First-principles data

We ran r2SCAN on Pd2Au7 (P-31m) and found that its volume is 16.9 Å³/atom.
We ran GFN1-xTB (tight binding) on NbS2 (R-3m) (pressure: 0.5 GPa) and found that its volume is 15.9 Å³/atom.